Simulation summary

[SevenNet-l3i5 (machine-learned potential)] Y₂Mn₃CrSi₄ (No. 115) (remark: without LO-TO splitting): ω_max(Γ) = 394 cm⁻¹
[DFT-HSE06] Mg₆Ir₂Ag (No. 164) (remark: without LO-TO splitting): ω_max(Γ) = 333 cm⁻¹
[SevenNet-l3i5 (machine-learned potential)] ZnSnO3 (R32) (remark: without LO-TO splitting): ω_max(Γ) = 621 cm⁻¹
[MEAM (force field)] Mn5CoNi (R3m) (remark: without LO-TO splitting): ω_max(Γ) = 267 cm⁻¹
[DFT-r2SCAN] Ba₂TlPCl₂ (No. 187), -2.25% [11̄00] uniaxial strain (remark: without LO-TO splitting): ω_max(Γ) = 253 cm⁻¹
[PET-OMat-S (machine-learned potential)] AuHg2GaTe4 (I-42m) (remark: without LO-TO splitting): ω_max(Γ) = 173 cm⁻¹
[SevenNet-0 (machine-learned potential)] ordered Al₀.₅Ga₁.₅Sn₂O₇ (No. 1) (remark: without LO-TO splitting): ω_max(Γ) = 793 cm⁻¹
[PET-OMAD-S (machine-learned potential)] In₅Sb₃S (No. 193) (remark: without LO-TO splitting): ω_max(Γ) = 218 cm⁻¹
[DFT-r2SCAN] KIn₃P₂Te₂ (No. 115) (remark: without LO-TO splitting): ω_max(Γ) = 307 cm⁻¹
[DFT-PBEsol] Zr2MoSi2 (C2/m) (remark: without LO-TO splitting): ω_max(Γ) = 498 cm⁻¹
[PET-OMat-S (machine-learned potential)] Mn₂FeGe₃ (No. 65) (remark: without LO-TO splitting): ω_max(Γ) = 306 cm⁻¹
[SevenNet-0 (machine-learned potential)] HgCd5Se3Te3 (Pm) (remark: without LO-TO splitting): ω_max(Γ) = 165 cm⁻¹